DFT results

AM05 run on La₂OTe₂ (Ibam, orthorhombic) finished: volume = 27.4 Å³ per atom
DFT-LDA run on ScRhZn₄ (F-43m, cubic) finished: mean electron mass = 1.74 electron masses
rVV10 run on ZrSnTe₄ (P2/m, monoclinic) finished: shear modulus (Hill average) = 10.77 GPa, Young's modulus (Hill average) = 28.88 GPa, Poisson's ratio (Hill average) = 0.341
DFT-LDA run on LaCuGa₂Al (I-4m2, tetragonal), at the lattice parameters of LaAgGa₂Al finished: density of states within about 0.2 eV of the Fermi level = 0.265 states/eV per atom
r2SCAN+rVV10 run on orthorhombic BaSi2 (Pnma) finished: calculated band gap = 1.02 eV [experiment: band gap = 1.3 eV (orthorhombic, BaSi2 type, 300 K, indirect; one of two listed values)]
GGA-PBEsol run on KNbS3 (Amm2) finished: lattice constant a = 4.646 Å, lattice constant b = 6.891 Å, lattice constant c = 7.141 Å, density = 3.315 g/cm³, mean distance to the nearest neighbour = 2.477 Å
PET-OMat-S (machine-learned potential) run on AgGaSeTe (I2₁2₁2₁, orthorhombic) finished: volume = 28.7 Å³ per atom
SCAN run on GaB₃N₃As (P3m1, trigonal) (remark: doubtful: the cell isn't fully relaxed) finished: density of states within about 0.2 eV of the Fermi level = 0.070 states/eV per atom
r²SCAN run on δ-Pd₂Al₃, biaxially strained by -1% in the (11-20) plane finished: calculated band gap = 0.00 eV
DFT-LDA run on CaPbTeBr₂ (P2/m, monoclinic) (remark: doubtful: it includes the strain energy of another functional's geometry) finished: energy of formation = -1.44 eV per atom
r2SCAN-L run on Ta₂Al₃ (P4/m, tetragonal) finished: density of states within about 0.2 eV of the Fermi level = 0.433 states/eV per atom
DD-PBE0 run on RbHgInBr₆ (P312, trigonal), at the lattice parameters of CsHgInBr₆ (remark: doubtful: a control may not isolate what it is meant to, or may not be quite as described) finished: calculated band gap = 4.59 eV
r2SCAN+D3(BJ) run on Ga₂Se₅ (C2/m, monoclinic) finished: energy of formation = -0.46 eV per atom
r²SCAN run on In₄AlP₄Sb (Imm2, orthorhombic), +1.5% axial strain along [010] at fixed cross-section finished: lowest optical phonon at the zone centre (negative if imaginary) = 40.30 cm⁻¹
SG4 run on InGa₄P₄Sb (R3m, rhombohedral) finished: energy of formation = -0.22 eV per atom
TM run on CsCN (Pmmn, orthorhombic) finished: energy of formation = -0.33 eV per atom [experiment: CsCN (Pm-3m): formation enthalpy = -27 kcal/mol (298 K)]